Calculated properties

Task: estimate the PBEsol result for K2Sn3Te5 (C2/m).
Answer: E_form -0.48 eV per atom

Task: estimate the PBEsol result for Au3Ag2In (Pmmn).
Answer: E_form -0.10 eV per atom

Task: estimate the PET-MAD-S 1.6+D3(BJ) (machine-learned potential) result for MgTa2Se4 (No. 58).
Answer: E_form -1.07 eV per atom

Q: What does PBEsol give for TaRu3Al2 (No. 123)?
A: The E_form is -0.65 eV per atom.